DFT results

ZrCeO2S2 [No. 160], sheet, 1 layer; SCAN (remark: doubtful); electron affinity (EA) 6.52 eV
zinc-blende Si0.5Ge0.5, (110) surface plane, 3.9 Å film, hydrogen-capped; HSEsol; electron affinity (EA) 2.62 eV
Zn3SSe2 [No. 36], (100) surface plane, 5.9 Å film; DFT-PBEsol; electron affinity (EA) 3.60 eV
karrooite (MgTi2O5) [Cmcm], (001) surface, 15.2 Å film; DFT-PBEsol; electron affinity (EA) 4.15 eV
ordered Cs0.5Rb0.5I, (11-20) film, about 11 Å thick ({110} on the underlying cubic axes), with Tl for the outermost Rb; DFT (LDA); electron affinity (EA) 2.23 eV
CsO3Cl [No. 31], (100) surface plane, 9.8 Å film; DFT-PBE; electron affinity (EA) 1.11 eV
AlN [F-43m], (110) surface, 10.8 Å film; DFT-r2SCAN; electron affinity (EA) 2.63 eV; vs experimental value: AlN (P63mc): electron affinity 1.9 eV
ordered PbS0.5Se0.5 [No. 59], (100) surface plane, 8.6 Å film; HSE06@PBE; electron affinity (EA) 3.27 eV
InCuTe2 [No. 115], sheet, 2 layers; r²SCAN+D3(BJ); electron affinity (EA) 3.89 eV
ordered In0.5Al0.5N [No. 156], (11-20) surface plane, 9.9 Å film; PBE+D4; electron affinity (EA) 4.22 eV
CsI, (110) film, about 10 Å thick, with Tl for the outermost Cs; DFT-PBEsol; electron affinity (EA) 3.89 eV
SnGeSi [No. 8], (010) surface plane, 4.2 Å film, hydrogen-capped; revPBE+D3(BJ); electron affinity (EA) 2.98 eV